Simulation summary

r2SCAN run on ZrIrCu in Cmcm finished: bare plasma frequency ωpl = 4.10 eV, rms Fermi velocity ⟨v_F²⟩^(1/2) = 4.25 ×10⁵ m/s, product of electrical resistivity ρ and carrier mean free path λ = 13.7 ×10⁻¹⁶ Ω m², smallest intraband plasma frequency = 3.82 eV, maximum Drude plasma frequency = 4.24 eV, best-axis ρλ = 12.2 ×10⁻¹⁶ Ω m²
r2SCAN run on yttrium scandium hafnium phosphide (YSc2HfP4) in P2/m, no. 10 finished: bare plasma frequency ωpl = 4.27 eV, rms Fermi velocity ⟨v_F²⟩^(1/2) = 8.18 ×10⁵ m/s, product of electrical resistivity ρ and carrier mean free path λ = 22.2 ×10⁻¹⁶ Ω m², smallest intraband plasma frequency = 4.25 eV, maximum Drude plasma frequency = 4.30 eV, best-axis ρλ = 22.0 ×10⁻¹⁶ Ω m²